Computed values

Task: estimate the optB88-vdW//rev-vdW-DF2 result for adsorbed Al(C<sub>2</sub>H<sub>5</sub>)<sub>3</sub> on the Al-terminated γ-phase TiAl(110) slab with a preadsorbed Cl coverage of 8.8 nm⁻² (cell cross-section 1.37 nm^2) (remark: the same calculation in rev-vdW-DF2 missed its lab check on clean surfaces; the surface itself rearranges; the layer rearranges into a lower form than its reference; an adsorbed state may be short-lived; it may split as it lands; the search may have missed a lower arrangement of the layer; may include a further rebuilding of the surface; the layer is metastable; it binds differently on the clean surface).
Answer: change in adsorption energy relative to the clean surface (positive = weaker binding) 0.27 eV

Q: What does LAK on r2SCAN geometries give for an H atom (neighbours Ga at 1.55 Å (which has 4 O); nearest O at 2.37 and 2.39 Å) at interstitial H (charge -1; as H on metal; nearest metals Ga at 1.5 Å, Ga at 2.4 Å, Ga at 2.6 Å, Ga at 3.0 Å and Ga at 3.1 Å) in non-crystalline Ga-Zn oxide of metal composition Ga:Zn = 5:1 (remark: such values missed their lab check, which had only other elements; a learned potential made the glass; usually not the lowest form at this charge)?
A: The ²H quadrupolar coupling constant (C_Q) is 0.083 MHz and the EFG asymmetry parameter η is 0.02.